Calculated properties

Compound & Symmetry & Functional & Formation energy [eV per atom] \\
\hline
Al3AuZr2 & R-3m, #166 & HSE06 hybrid DFT & -0.7 \\